First-principles data

## Zr$_{3}$NbTe$_{8}$ [R$\bar{3}$m], two-dimensional crystal, 2 layers
HSE06+D3(BJ) results
remark: doubtful
work function Φ: 4.84 eV

## Pd$_{4}$AuIn [C2/m]
PBEsol results
B$_{0}$: 179 GPa

## (0 0 1) Rb$_{2}$MoO$_{2}$S$_{2}$ surface [C2/c], 8.4 Å film
MGGAC results
theoretical minimum direct energy gap: 3.165 eV

## BaMoO4 [P21/m], (001) surface, 22.4 Å film
HSE06 results
theoretical minimum direct energy gap: 5.688 eV
measured: bulk BaMoO4 (scheelite, I41/a): optical gap 4.3 eV (powder, solid-state synthesis at 900 C, crystallite size 154 nm, UV-Vis absorption)